DFT results

6H-ZnSe (space group P63mc), started as P63mc by GGA-PBEsol → mass density 5.346 g/cm^3, mean nearest-neighbour (NN) spacing 2.441 Å, cell parameter a 3.985 Å, cell parameter along the c axis 19.56 Å, minimum Zn–neighbor distance d_min 2.440 Å; vs observed: ZnSe (F-43m): density 5.27 g/cm³ (Irtran 4)
B2 CoFe by GGA-PBE → DOS within ~0.2 eV of EF 0.724 states/eV per atom, mean carrier speed at the Fermi energy 3.877 10⁵ m/s, near-EF spin polarization -57.72 %, largest local magnetic moment (spin contribution) 2.733 μB; vs observed: ordered moment 2.9 μB (for Fe, ordered alloy, neutron diffraction and magnetometer)
triclinic Ga1 Li1 O16 V8 (space group P-1) by PBE+U → formation energy per atom -2.4 eV/atom
cubic manganese aluminum (MnAl) (space group Pm-3m), +1.5% shear, axes [110] and [001] by GGA-PBEsol → net magnetic moment μ 0.9 Bohr magnetons per atom
hexagonal Ag1 In4 (space group P-6m2) by GGA-PBEsol → volume per atom 24 Å³ per atom
tetragonal Co9 Ni2 Pt1 (space group P4/mmm) by EAM (force field) → stiffness matrix element C44 98.99 GPa, Poisson's ratio from the Hill-averaged bulk and shear moduli 0.346, longitudinal acoustic velocity (polycrystalline average) 5.047 km/s, aggregate shear-wave velocity VS 2.447 km/s, elastic-constant Debye temperature TD 364.4 K
SnGeSi2O8 (space group Imm2), +2% biaxial strain in the (010) plane by r2SCAN meta-GGA → mh* (harmonic average over directions) 1.362 m₀
tetragonal Al4 As1 P1 Sb2 (space group I-4) by DFT-LDA → aggregate shear-wave velocity VS 3.065 km/s, elastic-constant Debye temperature TD 348.7 K